DFT results

formula  system  functional  result
pre-reactive complex for the protonolysis reaction W(NH2)2Br3 + NH3 → W(NH2)3Br2 + HBr in the gas phase  multiplicity = 2  ωB97X-D3(BJ)  H–Br distance (bond formed in the reaction) 2.82 Å; Mayer bond order for the hydrogen–bromine bond established in the course of the reaction 0.00
transition state for formation of W(SiHCl2)Br4 and HBr from WBr5 and SiH2Cl2 by homogeneous vapor-phase silylation  reaction path with 2S+1 = 2  ωB97X-D3(BJ)  distance between the H and Br atoms of the bond being made 1.49 Å; MBO(H···Br) for the bond being formed 0.70
saddle point for the gas-phase Ta(OH)2Br3 + H2O → Ta(OH)3Br2 + HBr protonolysis reaction  step 1 of the 2-step path with 2S+1 = 1  ωB97X-D3(BJ)  H–Br distance (bond formed in the reaction) 2.06 Å; Mayer bond order for the hydrogen–bromine bond established in the course of the reaction 0.25